Calculated properties

| crystal | case | method | remark | result |
|---|---|---|---|---|
| gaseous AlH(NMe2)2 | name: bis(dimethylamido)hydridoaluminium | binary-encounter-Bethe (BEB) theory on G0W0 levels//ωB97X-D3(BJ) | not checked against measurements | total electron-impact ionization cross section at 10 eV 0.479 Å²; total electron-impact ionization cross section at 12 eV 1.25 Å²; total electron-impact ionization cross section at 15 eV 3.28 Å²; total electron-impact ionization cross section at 20 eV 7.95 Å²; total electron-impact ionization cross section at 30 eV 14.6 Å²; total electron-impact ionization cross section at 50 eV 19.8 Å² |
| gaseous ZnH(OiPr) | name: hydrido(isopropoxo)zinc | binary-encounter-Bethe (BEB) theory on G0W0 levels//ωB97X-D3(BJ) | not checked against measurements | total electron-impact ionization cross section at 10 eV 0.0230 Å²; total electron-impact ionization cross section at 12 eV 0.383 Å²; total electron-impact ionization cross section at 15 eV 1.64 Å²; total electron-impact ionization cross section at 20 eV 4.48 Å²; total electron-impact ionization cross section at 30 eV 8.74 Å²; total electron-impact ionization cross section at 50 eV 12.5 Å² |
| gaseous Ge(hmds)(OH) | name: (bis(trimethylsilyl)amido)(hydroxo)germanium | binary-encounter-Bethe (BEB) theory on Hartree-Fock orbitals with an ωB97M-V threshold | not checked against measurements | total electron-impact ionization cross section at 10 eV 0.234 Å²; total electron-impact ionization cross section at 12 eV 0.990 Å²; total electron-impact ionization cross section at 15 eV 3.47 Å²; total electron-impact ionization cross section at 20 eV 10.5 Å²; total electron-impact ionization cross section at 30 eV 20.4 Å²; total electron-impact ionization cross section at 50 eV 28.5 Å² |
| gaseous SnCl2(NMe2)2 | name: dichlorobis(dimethylamido)tin | binary-encounter-Bethe (BEB) theory on G0W0 levels//ωB97X-D3(BJ) | not checked against measurements | total electron-impact ionization cross section at 10 eV 0.288 Å²; total electron-impact ionization cross section at 12 eV 1.01 Å²; total electron-impact ionization cross section at 15 eV 3.88 Å²; total electron-impact ionization cross section at 20 eV 10.1 Å²; total electron-impact ionization cross section at 30 eV 19.0 Å²; total electron-impact ionization cross section at 50 eV 26.0 Å² |
| gaseous Mg(iPr)Cl | name: chloro(isopropyl)magnesium | binary-encounter-Bethe (BEB) theory on G0W0 levels//ωB97X-D3(BJ) | not checked against measurements | total electron-impact ionization cross section at 10 eV 0.204 Å²; total electron-impact ionization cross section at 12 eV 0.754 Å²; total electron-impact ionization cross section at 15 eV 2.86 Å²; total electron-impact ionization cross section at 20 eV 6.68 Å²; total electron-impact ionization cross section at 30 eV 11.7 Å²; total electron-impact ionization cross section at 50 eV 15.2 Å² |
| gaseous IrBr(CO) | name: bromo(carbonyl)iridium | binary-encounter-Bethe (BEB) theory on G0W0 levels//ωB97X-D3(BJ) | not checked against measurements | total electron-impact ionization cross section at 10 eV 0.144 Å²; total electron-impact ionization cross section at 12 eV 1.05 Å²; total electron-impact ionization cross section at 15 eV 3.14 Å²; total electron-impact ionization cross section at 20 eV 6.14 Å²; total electron-impact ionization cross section at 30 eV 10.2 Å²; total electron-impact ionization cross section at 50 eV 13.2 Å² |
| gaseous GaH3(PMe3) | name: trihydrido(trimethylphosphine)gallium | binary-encounter-Bethe (BEB) theory on G0W0 levels//ωB97X-D3(BJ) | not checked against measurements | total electron-impact ionization cross section at 10 eV 0.0997 Å²; total electron-impact ionization cross section at 12 eV 1.11 Å²; total electron-impact ionization cross section at 15 eV 2.88 Å²; total electron-impact ionization cross section at 20 eV 6.99 Å²; total electron-impact ionization cross section at 30 eV 12.7 Å²; total electron-impact ionization cross section at 50 eV 17.0 Å² |
| gaseous NbH4 | name: niobium tetrahydride | binary-encounter-Bethe (BEB) theory on G0W0 levels//ωB97X-D3(BJ) | not checked against measurements | total electron-impact ionization cross section at 10 eV 0.132 Å²; total electron-impact ionization cross section at 12 eV 0.467 Å²; total electron-impact ionization cross section at 15 eV 2.02 Å²; total electron-impact ionization cross section at 20 eV 4.09 Å²; total electron-impact ionization cross section at 30 eV 6.29 Å²; total electron-impact ionization cross section at 50 eV 7.53 Å² |
| gaseous Hf(NMe2)3(OSiH3) | name: tris(dimethylamido)(siloxo)hafnium | binary-encounter-Bethe (BEB) theory on G0W0 levels//ωB97X-D3(BJ) | not checked against measurements | total electron-impact ionization cross section at 10 eV 0.882 Å²; total electron-impact ionization cross section at 12 eV 2.33 Å²; total electron-impact ionization cross section at 15 eV 5.95 Å²; total electron-impact ionization cross section at 20 eV 14.2 Å²; total electron-impact ionization cross section at 30 eV 25.8 Å²; total electron-impact ionization cross section at 50 eV 35.0 Å² |
| gaseous Cu(acac)(PF3) | name: (acetylacetonato)(trifluorophosphine)copper | binary-encounter-Bethe (BEB) theory on G0W0 levels//ωB97X-D3(BJ) | not checked against measurements | total electron-impact ionization cross section at 10 eV 0.354 Å²; total electron-impact ionization cross section at 12 eV 1.11 Å²; total electron-impact ionization cross section at 15 eV 2.76 Å²; total electron-impact ionization cross section at 20 eV 7.01 Å²; total electron-impact ionization cross section at 30 eV 14.4 Å²; total electron-impact ionization cross section at 50 eV 21.7 Å² |
| gaseous SeMeBr | name: bromo(methyl)selenium | binary-encounter-Bethe (BEB) theory on G0W0 levels//ωB97X-D3(BJ) | not checked against measurements | total electron-impact ionization cross section at 10 eV 0.316 Å²; total electron-impact ionization cross section at 12 eV 1.07 Å²; total electron-impact ionization cross section at 15 eV 2.90 Å²; total electron-impact ionization cross section at 20 eV 5.84 Å²; total electron-impact ionization cross section at 30 eV 9.52 Å²; total electron-impact ionization cross section at 50 eV 11.9 Å² |
| gaseous Ge(NHMe)4 | name: tetrakis(methylamino)germane | binary-encounter-Bethe (BEB) theory on G0W0 levels//ωB97X-D3(BJ) | not checked against measurements | total electron-impact ionization cross section at 10 eV 0.573 Å²; total electron-impact ionization cross section at 12 eV 1.75 Å²; total electron-impact ionization cross section at 15 eV 4.27 Å²; total electron-impact ionization cross section at 20 eV 10.1 Å²; total electron-impact ionization cross section at 30 eV 18.5 Å²; total electron-impact ionization cross section at 50 eV 25.3 Å² |
| gaseous PH2(NEt2) | name: (diethylamino)phosphine | binary-encounter-Bethe (BEB) theory on G0W0 levels//ωB97X-D3(BJ) | not checked against measurements | total electron-impact ionization cross section at 10 eV 0.264 Å²; total electron-impact ionization cross section at 12 eV 0.966 Å²; total electron-impact ionization cross section at 15 eV 2.87 Å²; total electron-impact ionization cross section at 20 eV 7.10 Å²; total electron-impact ionization cross section at 30 eV 13.2 Å²; total electron-impact ionization cross section at 50 eV 17.9 Å² |
| gaseous WOS2 | name: oxodisulfidotungsten | binary-encounter-Bethe (BEB) theory on G0W0 levels//ωB97X-D3(BJ) | not checked against measurements | total electron-impact ionization cross section at 10 eV 0.113 Å²; total electron-impact ionization cross section at 12 eV 1.06 Å²; total electron-impact ionization cross section at 15 eV 3.41 Å²; total electron-impact ionization cross section at 20 eV 6.87 Å²; total electron-impact ionization cross section at 30 eV 11.2 Å²; total electron-impact ionization cross section at 50 eV 14.1 Å² |
| gaseous S(NMe2)2 | name: bis(dimethylamido)sulfur | binary-encounter-Bethe (BEB) theory on Hartree-Fock orbitals with an ωB97M-V threshold | not checked against measurements | total electron-impact ionization cross section at 10 eV 0.420 Å²; total electron-impact ionization cross section at 12 eV 1.26 Å²; total electron-impact ionization cross section at 15 eV 2.76 Å²; total electron-impact ionization cross section at 20 eV 6.57 Å²; total electron-impact ionization cross section at 30 eV 12.5 Å²; total electron-impact ionization cross section at 50 eV 17.6 Å² |
| gaseous VI4 | name: vanadium tetraiodide | binary-encounter-Bethe (BEB) theory on Hartree-Fock orbitals with an ωB97M-V threshold | not checked against measurements; its ionization threshold is unsure | total electron-impact ionization cross section at 10 eV 0.0943 Å²; total electron-impact ionization cross section at 12 eV 1.70 Å² |
| gaseous SeHBr | name: bromohydridoselenium | binary-encounter-Bethe (BEB) theory on G0W0 levels//ωB97X-D3(BJ) | not checked against measurements | total electron-impact ionization cross section at 10 eV 0.155 Å²; total electron-impact ionization cross section at 12 eV 0.740 Å²; total electron-impact ionization cross section at 15 eV 2.29 Å²; total electron-impact ionization cross section at 20 eV 4.68 Å²; total electron-impact ionization cross section at 30 eV 7.45 Å²; total electron-impact ionization cross section at 50 eV 9.15 Å² |
| gaseous Ti(O)H | name: hydridooxotitanium | binary-encounter-Bethe (BEB) theory on G0W0 levels//ωB97X-D3(BJ) | not checked against measurements | total electron-impact ionization cross section at 10 eV 0.147 Å²; total electron-impact ionization cross section at 12 eV 0.692 Å²; total electron-impact ionization cross section at 15 eV 1.85 Å²; total electron-impact ionization cross section at 20 eV 3.36 Å²; total electron-impact ionization cross section at 30 eV 5.07 Å²; total electron-impact ionization cross section at 50 eV 6.36 Å² |